1. Au2ZnGa [P4/mmm, No. 123]: DFT-r2SCAN N(E_F) 0.26 per eV per atom
2. Sc6Pd2Si [P-62m, No. 189]: DFT-r2SCAN N(E_F) 0.48 per eV per atom
3. Ti3C2Bi [P6_3/mmc, No. 194]: DFT-r2SCAN N(E_F) 0.49 per eV per atom
4. Sr3Au8Al3 [C2/m]: DFT-r2SCAN N(E_F) 0.38 per eV per atom
5. Ba2Pd3Ga2 [C2/m, No. 12]: DFT-r2SCAN N(E_F) 0.58 per eV per atom
6. CoTi3S6 [P-31c]: DFT-r2SCAN N(E_F) 0.38 per eV per atom
7. LiZr4S8 [F-43m]: DFT-r2SCAN N(E_F) 0.28 per eV per atom
8. Mg3Pd12Pt [P4/mmm, No. 123]: DFT-r2SCAN N(E_F) 1.18 per eV per atom
9. LaHfNi10 [Pmmm, No. 47]: DFT-r2SCAN N(E_F) 0.71 per eV per atom
10. La2Ru2Sn [C2/c, No. 15]: DFT-r2SCAN N(E_F) 0.34 per eV per atom
11. Nb3Mo [Fm-3m, No. 225]: DFT-r2SCAN N(E_F) 1.08 per eV per atom
12. Sr2RhSi [R3m, No. 160]: r²SCAN+rVV10 N(E_F) 0.80 per eV per atom
13. RuRhGaSi [F-43m, No. 216]: DFT-r2SCAN N(E_F) 0.28 per eV per atom
14. CoNi2Sb6 [P-31m, No. 162]: DFT-r2SCAN N(E_F) 0.28 per eV per atom
15. Ti5PdPt2 [P-4m2, No. 115]: DFT-r2SCAN N(E_F) 0.74 per eV per atom
16. Ti7V6 [R-3m]: DFT-r2SCAN N(E_F) 1.49 per eV per atom